First-principles data

rev-vdW-DF2//r2SCAN+rVV10 run on clean Ru(0001), tetrakis(dimethylamido)hafnium adsorbed on a full inhibitor layer of hexanethiol (bound by HexSH → C6H13S* + ½ H2; 5.7 per nm²), less one molecule per cell,, 1.57 nm² cell (remark: not checked against measurements) finished: E_ads of the molecule (negative = bound) = -0.65 eV
RPBE run on Σ9 (110) twist grain boundary in bcc W (remark: not checked against measurements) finished: interfacial work of separation = 4.77 J m⁻²